Calculations on Al at the Σ7 (321)[-111] symmetric tilt grain boundary in fcc Rh (1.23 solute atoms per nm²) with RPBE (remark: the same calculation in r2SCAN missed its lab check) yield a segregation energy at the most stable site, relative to the most stable site in bulk Rh (negative = bound) of -0.14 eV.